Within r²SCAN, TaVN2 (space group Cm) is found to have a lattice parameter a of 10.13 angstrom, a unit-cell parameter b of 5.619 angstrom, a c of 5.065 angstrom and a ∠(a, c) of the conventional cell of 120.0 degrees. tetragonal ZrCuSiAs (100) (space group P4/nmm, no. 129) (slab thickness = 5.5 Å) was studied in optB88-vdW, where its E_vac − EF equals 4.52 eV. Within PBE0, the point defect Se_{Au}× in tetragonal SrAu2Se4 (space group I41/a, no. 88) (calculated in a cell of 28 atoms) is found to have a computed largest energy gap near the Fermi level of 0.811 eV and a computed E_gap (HOMO-LUMO) of 0.000 eV. tetragonal Hf4ZrN5 (space group I4/mmm, no. 139) was studied in MACE-MPA-0 (machine-learned potential), where its bulk modulus B0 equals 276 GPa.